crystal & space group & case & method & remark & result & measured \\
\hline
GaFe₆Ta & No. 123 & - & SCAN+rVV10 & - & density of states within about 0.2 eV of the Fermi level 0.399 states/eV per atom; spin polarisation near the Fermi level -57.30 %; largest spin moment on one atom 2.338 μB & - \\
CdSe & No. 160 & - & PET-MAD-S 1.6 (machine-learned potential) & - & shear modulus (Hill average) 15.91 GPa; Young's modulus (Hill average) 43.00 GPa; elastic constant C11 71.90 GPa; elastic constant C12 38.61 GPa; elastic constant C13 34.04 GPa; elastic constant C33 76.37 GPa & CdSe (P63mc): shear modulus 15.3 GPa, Young's modulus 50 GPa \\
C₂N₂Se₃ & No. 62 & - & r2SCAN+D3(BJ) & - & formation energy 0.45 eV per atom & - \\
W₄Zr₅ & No. 139 & - & PET-OMAD-S (machine-learned potential) & - & elastic constant C44 32.39 GPa; Poisson's ratio (Hill average) 0.364; longitudinal speed of sound in a polycrystal 3.917 km/s; transverse speed of sound in a polycrystal 1.810 km/s; elastic Debye temperature 228.3 K & - \\
GdSiO & C2/m & - & r2SCAN & - & formation energy -2.29 eV per atom & - \\
Al₆Eu₂SrGe₆ & No. 162 & - & PET-OMat-S (machine-learned potential) & - & elastic constant C44 32.89 GPa; Poisson's ratio (Hill average) 0.260; longitudinal speed of sound in a polycrystal 4.513 km/s; transverse speed of sound in a polycrystal 2.570 km/s; elastic Debye temperature 300.0 K & - \\
CrMn2Fe & Fm-3m & - & rSCAN & doubtful & magnetic moment 1.02 μB per atom & - \\
Sc₄S & No. 64 & - & TM & - & formation energy -0.70 eV per atom & - \\
CS₂ & No. 205 & +1.6% biaxial strain in the (001) plane & HSE06+D3 & - & theoretical smallest direct gap 4.467 eV; energy relative to the unstrained cell 0.087 meV/atom; mean in-plane stress, positive in tension 0.064 GPa & - \\
Ti₃Si₅Ge & No. 5 & - & r2SCAN & - & shortest distance from Si to its first shell of neighbours 2.538 Å; longest distance from Si to its first shell of neighbours 2.801 Å & - \\
Ni₂Cu₆Ta & No. 12 & - & MACE-MPA-0 (machine-learned potential) & - & formation energy -0.01 eV per atom & - \\
N & P63/mmc & at 1.5 GPa & rev-vdW-DF2 & - & volume 17.1 Å³ per atom & - \\
Fe5PtNi6 & Immm & - & LDA (VWN) & - & density of states within about 0.4 eV of the Fermi level 0.932 states/eV per atom; spin polarisation near the Fermi level -31.52 %; largest spin moment on one atom 2.634 μB & - \\
Pd₅MnCd₄ & No. 123 & - & HSE06 & not the ground state & magnetic moment 0.49 μB per atom & - \\
Ni₃Co & No. 187 & +1% biaxial strain in the (0001) plane & HSE06 & - & theoretical band gap 0.00 eV & - \\
Ni₃Pt₃Ti₂ & No. 47 & - & HSE06 & doubtful: it includes the strain energy of another functional's geometry & formation energy -0.76 eV per atom & - \\
CoFeSi & No. 62 & - & LDA & - & density of states within about 0.4 eV of the Fermi level 1.258 states/eV per atom; spin polarisation near the Fermi level -16.24 %; largest spin moment on one atom 0.612 μB & - \\
PtSnTiS₆ & No. 156 & +1.6% biaxial strain in the (0001) plane, other dimensions held & r2SCAN+rVV10 & - & mean distance to the nearest neighbour 2.476 Å; shortest distance from S to its first shell of neighbours 2.403 Å; longest distance from S to its first shell of neighbours 2.558 Å & - \\
Y2PdMn3Al4 & P-4m2 & - & AM05 & - & theoretical band gap 0.00 eV & - \\
B2 ScAg & No. 221 & +1% biaxial strain in the (001) plane & r2SCAN & - & density of states within about 0.2 eV of the Fermi level 0.717 states/eV per atom; mean Fermi velocity 5.187 10⁵ m/s; energy relative to the unstrained cell 0.981 meV/atom; mean in-plane stress, positive in tension 0.947 GPa & - \\
MnBSn & P21/m & - & r2SCAN+rVV10 & - & density of states within about 0.2 eV of the Fermi level 0.386 states/eV per atom & - \\
CH7N7O4 & Pc & - & HSE06+D3(BJ) & - & electron effective mass 5.98 electron masses & - \\
Hf4Ru5Zn & P4/mmm & - & PET-MAD-S 1.6 (machine-learned potential) & - & volume 16.2 Å³ per atom & - \\
CoCs₂SeSF & No. 8 & - & PBEsol+DMFT & - & theoretical band gap 0.64 eV & - \\